Computed values

Calculations on YMgAu2 (space group Fm-3m, cubic) with r2SCAN yield an average Bader volume of Y of 14.5 Å^3, an average Bader volume of Mg of 6.6 Å^3 and an average Bader volume of Au of 30.5 Å^3.
Calculations on Y2GaAl (space group Fm-3m) with r2SCAN yield an average Bader volume of Y of 17.5 Å^3, an average Bader volume of Ga of 28.1 Å^3 and an average Bader volume of Al of 29.1 Å^3.
Calculations on Eu2Ge (space group Pnma, orthorhombic) with r2SCAN yield an average Bader volume of Eu of 24.2 Å^3 and an average Bader volume of Ge of 41.0 Å^3.
Calculations on CsBa2Ti2F11 (space group I-4m2, tetragonal) with r2SCAN+U yield an average Bader volume of Cs of 37.5 Å^3, an average Bader volume of Ba of 23.0 Å^3, an average Bader volume of Ti of 8.0 Å^3 and an average Bader volume of F of 15.5 Å^3.
With r2SCAN, we obtain for B1 yttrium monosulfide an average Bader volume of Y of 15.3 Å^3 and an average Bader volume of S of 26.9 Å^3.
Calculations on cesium nitrate-II with r2SCAN yield an average Bader volume of Cs of 35.1 Å^3, an average Bader volume of N of 5.4 Å^3 and an average Bader volume of O of 15.8 Å^3.
Calculations on CaLaGa3OS6 (space group P21) with r2SCAN yield an average Bader volume of Ca of 14.2 Å^3, an average Bader volume of La of 21.1 Å^3, an average Bader volume of Ga of 12.0 Å^3, an average Bader volume of O of 15.3 Å^3 and an average Bader volume of S of 29.4 Å^3.
Calculations on Ti4IrAg (space group P4/mmm, tetragonal) with r2SCAN yield an average Bader volume of Ti of 13.3 Å^3, an average Bader volume of Ir of 22.3 Å^3 and an average Bader volume of Ag of 22.3 Å^3.